DFT results

[diffusion Monte Carlo on cohesion (with LDA's fixed nodes, against r2SCAN)] hexagonal B3O6Sc (P6_3/m): correction by diffusion Monte Carlo to the cohesive energy = -0.09 eV per atom